Q: What does HSE06 on r²SCAN geometries give for Si substituting for P at the P-core Lomer edge dislocation in cubic InP (indium phosphide) (No. 216) (Burgers vector 1/2⟨110⟩, line along ⟨110⟩, glide plane (001), core structure: 5/7 ring, one defect per 16.7 Å of line) (remark: the same calculation in r2SCAN missed its lab check in Si; includes the potential of a charged line, which depends on the cell; the crystal between the cell's cores is strongly sheared)?
A: The binding energy to the dislocation (positive if they attract, charge -1) is 0.89 eV.

Task: estimate the DFT (r2SCAN) result for Ca on an interstitial site at the Frank sessile partial dislocation of interstitial type in cubic Si (silicon) (No. 227) (Burgers vector 1/3⟨111⟩, line along ⟨110⟩, fault plane (111), core structure: 5/7 ring, with every atom fourfold, one defect per 15.4 Å of line) (remark: this method missed its lab check).
Answer: binding energy to the dislocation (positive if they attract, charge +2) 1.95 eV and binding energy to the dislocation (positive if they attract, charge +1) 2.23 eV